hybrid DFT (HSE06) run on SrMg₂PtGa, film, in (100) orientation,, around 9 angstroms thick, outermost gallium swapped out for silicon finished: computed electronic band gap = 0.00 eV